First-principles data

compound, symmetry, method, result
CrO2 (chromium dioxide), Pnma, r2SCAN+U, site-projected magnetic moment of Cr 1.88 μ_B
Li4CrO4, Cmcm, r2SCAN+U, site-projected magnetic moment of Cr 1.54 μ_B
Sr8ZnSn2, C2/m, DFT-r2SCAN, site-projected magnetic moment of Zn -0.22 μ_B
RbPtOsO6, Imma, DFT-r2SCAN, site-projected magnetic moment of Pt 0.12 μ_B
Gd2ZnFeO6, R-3, r2SCAN+U, site-projected magnetic moment of Gd 6.86 μ_B; site-projected magnetic moment of Zn -0.05 μ_B; site-projected magnetic moment of Fe 3.60 μ_B
RbKVCl6, C2, r2SCAN+U+rVV10, site-projected magnetic moment of V 0.98 μ_B
CaAg2PuS4, I-4m2, DFT-r2SCAN, site-projected magnetic moment of Pu 4.29 μ_B
Tl2PuF6, P42/mnm, DFT-r2SCAN, site-projected magnetic moment of Pu 3.51 μ_B
RhPt5, C2/m, DFT-r2SCAN, site-projected magnetic moment of Rh 1.10 μ_B
Fe5CoIr6, C2/m, DFT-r2SCAN, site-projected magnetic moment of Co -2.29 μ_B
RbCoVF6, C2/c, r2SCAN+U, site-projected magnetic moment of Co 2.63 μ_B; site-projected magnetic moment of V -1.52 μ_B
ZrCoBC, P4/nmm, DFT-r2SCAN, site-projected magnetic moment of Co 0.13 μ_B
WMnRh6, P4/mmm, DFT-r2SCAN, site-projected magnetic moment of Mn 3.89 μ_B
PbMn4S8, R-3m, DFT-r2SCAN, site-projected magnetic moment of Pb 0.07 μ_B
Au2MnSn, P4/mmm, DFT-r2SCAN, site-projected magnetic moment of Au 0.04 μ_B; site-projected magnetic moment of Mn 4.26 μ_B; site-projected magnetic moment of Sn -0.04 μ_B
TaS2 (tantalum disulfide), Fmm2, r2SCAN+rVV10, site-projected magnetic moment of Ta 0.31 μ_B
Y3Fe7Ni2, R-3m, DFT-r2SCAN, site-projected magnetic moment of Ni 0.67 μ_B
Na5GdMo4O16, I41/a, DFT-r2SCAN, site-projected magnetic moment of Gd 6.89 μ_B
BaAg2CrSe4, I222, r2SCAN+rVV10, site-projected magnetic moment of Cr 2.23 μ_B; site-projected magnetic moment of Se -0.07 μ_B
Co5Al, Cmmm, DFT-r2SCAN, site-projected magnetic moment of Al -0.08 μ_B
CuPtTaO6, P42nm, r2SCAN+U, site-projected magnetic moment of Cu 0.88 μ_B; site-projected magnetic moment of Pt 0.19 μ_B
KAgPuBr6, P-31c, r2SCAN+U, site-projected magnetic moment of Pu 4.07 μ_B; site-projected magnetic moment of Br -0.04 μ_B
Y3Fe2Co6Ni, R-3m, DFT-r2SCAN, site-projected magnetic moment of Fe 2.83 μ_B; site-projected magnetic moment of Co 1.65 μ_B; site-projected magnetic moment of Ni 0.57 μ_B
KCaCrCl6, P-31c, r2SCAN+U+rVV10, site-projected magnetic moment of Cr 2.75 μ_B
V6CoPt, Pm-3, DFT-r2SCAN, site-projected magnetic moment of Co 1.03 μ_B
Mn2Pd5Zn, Pbam, DFT-r2SCAN, site-projected magnetic moment of Mn 4.14 μ_B; site-projected magnetic moment of Zn -0.04 μ_B
FeRh3Pt2, P4/mmm, DFT-r2SCAN, site-projected magnetic moment of Pt 0.22 μ_B
Mg30NiFeO32, P4/mmm, r2SCAN+U, site-projected magnetic moment of Ni -1.69 μ_B; site-projected magnetic moment of Fe 3.44 μ_B
FeCo2Ni3, P21/m, DFT-r2SCAN, site-projected magnetic moment of Fe 2.96 μ_B
SrRh2Sb2, I4/mmm, DFT-r2SCAN, site-projected magnetic moment of Rh 0.39 μ_B
MnFe14Al, Cmmm, DFT-r2SCAN, site-projected magnetic moment of Mn 3.13 μ_B; site-projected magnetic moment of Al -0.17 μ_B
Ti5CrCo6, Cmmm, DFT-r2SCAN, site-projected magnetic moment of Cr 2.74 μ_B